Computed values

r²SCAN run on BaCu2Ga3 [Cmcm] finished: minimum Cu–Ga interatomic distance = 2.49 Å, minimum Ba–Ga interatomic distance = 3.37 Å